| crystal | theory | remark | result |
|---|---|---|---|
| Ge adatom on Al(100) | RPBE | the same calculation in r2SCAN+rVV10 missed its lab check on barriers | hopping diffusion barrier in the easiest direction 0.725 eV |
| isolated Pt adatom on Mo(110) under 1.5% biaxial compressive strain | DFT-PBEsol | not checked against measurements | hopping diffusion barrier in the easiest direction 0.591 eV |
| isolated Al adatom on the bare RuO2(110) surface | RPBE | the same calculation in r2SCAN+rVV10 missed its lab check on barriers; the slab's magnetism may be an artefact | hopping diffusion barrier in the easiest direction 0.479 eV; hopping diffusion barrier in the second easiest direction 1.523 eV |
| a single Rh adatom on bare monoclinic HfO2(-111) | rev-vdW-DF2 | the same calculation in r2SCAN+rVV10 missed its lab check on barriers; the adatom is only metastable, as it can enter the surface; the adatom is metastable, as it's lower once it enters or rearranges the surface; it may sink or react before it hops | hopping diffusion barrier in the easiest direction 0.693 eV; hopping diffusion barrier in the second easiest direction 0.861 eV |
| a single Ag adatom on Ta(110) under 3% of biaxial tension | RPBE | not checked against measurements | hopping diffusion barrier in the easiest direction 0.244 eV |
| a single Cl adatom on bare RuAl(110) | rev-vdW-DF2 | the same calculation in r2SCAN+rVV10 missed its lab check on barriers | hopping diffusion barrier in the easiest direction 0.216 eV |
| a single In adatom on TiN(111), with a full layer of O in the places of the next N | rev-vdW-DF2 | the same calculation in r2SCAN+rVV10 missed its lab check on barriers; an idealized termination | hopping diffusion barrier in the easiest direction 0.042 eV |
| In adatom on Hf(0001) | r²SCAN+rVV10 | this method missed its lab check on barriers; the slab's magnetism may be an artefact | hopping diffusion barrier in the easiest direction 0.180 eV |
| one Ag adatom on a single-layer h-BN sheet | r²SCAN+rVV10 in VASP | this method missed its lab check on barriers; the search for paths was incomplete | hopping diffusion barrier in the easiest direction 0.006 eV |
| Ni adatom on Pd(111) | r²SCAN+rVV10 | this method missed its lab check on barriers; the slab's magnetism may be an artefact | hopping diffusion barrier in the easiest direction 0.173 eV |
| isolated Ir atom on a single WS2 layer | rev-vdW-DF2 | the same calculation in r2SCAN+rVV10 missed its lab check on barriers | hopping diffusion barrier in the easiest direction 1.095 eV |
| isolated Mn adatom on Cu(110) under 1.5% biaxial compressive strain | r²SCAN+rVV10 | not checked against measurements | hopping diffusion barrier in the easiest direction 0.149 eV; hopping diffusion barrier in the second easiest direction 1.029 eV; barrier for exchange with a surface atom 0.220 eV |